DFT results

With DFT-LDA, we obtain for MgCd3Se4 (R3m) an atomic volume of 26.9 Å³ per atom.
With HSEsol, we obtain for MnRh2Ga (Fm-3m) (+1.5% uniaxial strain along [001]) an atomic volume of 13.5 Å³ per atom.
Calculations on B₄N₂PAs (R3m) with HSE06 hybrid DFT yield an atomic volume of 9.1 Å³ per atom.
With DFT (PBEsol), we obtain for Al₃Sc₂ (P4/m) an atomic volume of 18.3 Å³ per atom.